Calculated properties

transition-state theory on r2SCAN+rVV10 predicts that the reaction Si-C + HBr → Si-Br + H-C of one molecule with one Si-C bond in non-crystalline SiOCN with 11 atom % H (represented by Si$_{40}$O$_{40}$N$_{18}$C$_{10}$H$_{14}$) (at one 1.98 Å bond picked for a low transition state and for a low product, with the attacked Si bonded to 2 O, 1 N and 1 C, and the leaving C to 2 H and 2 Si at angles of 97°, 109° and 140° to the bond) (remark: not checked against measurements; the glass is a bond-switching model; no tunnelling or back reaction) has a pre-exponential factor including the ZPE term at 25 °C (log10 of the value in s⁻¹) of 13.1, a log10 of the first-order rate constant in s⁻¹ at 400 °C for a molecule adjacent to the bond of 4.6, a log10 of the number of reactions per bond per second at 400 °C when equilibrated with the gas at 1 bar of 2.0, a pre-exponential factor including the ZPE term at 400 °C (log10 of the value in s⁻¹) of 12.7, a log10 of the first-order rate constant in s⁻¹ at 900 °C for a molecule adjacent to the bond of 7.9 and a log10 of the number of reactions per bond per second at 900 °C when equilibrated with the gas at 1 bar of 3.7.